PO2 in R3m / r²SCAN+rVV10 / magnetic moment per atom: 0.0 μB/atom
TiNi<sub>3</sub>O<sub>5</sub> in P-1 / r²SCAN+U / magnetic moment per atom: 0.0 μB/atom
GaMnGdSrO<sub>6</sub> in P2<sub>1</sub> / r²SCAN+U (remark: the magnetic order is undecided) / magnetic moment per atom: 0.0 μB/atom
lithium tetrahydroborate (LiBH<sub>4</sub>) in P4<sub>2</sub>/m / r2SCAN / magnetic moment per atom: 0.0 μB/atom
Ga<sub>2</sub>Sb<sub>2</sub>S in P-6m2 / rev-vdW-DF2 / magnetic moment per atom: 0.0 μB/atom
AuSb<sub>4</sub>P<sub>5</sub> in P-3m1 / r²SCAN+rVV10 / magnetic moment per atom: 0.0 μB/atom
ordered Ba<sub>0.5</sub>Ca<sub>0.5</sub>Ga<sub>2</sub>O<sub>4</sub> in Imm2 / r2SCAN / magnetic moment per atom: 0.0 μB/atom
Sc<sub>2</sub>Mg<sub>2</sub>Te<sub>5</sub> in Cm / r2SCAN / magnetic moment per atom: 0.0 μB/atom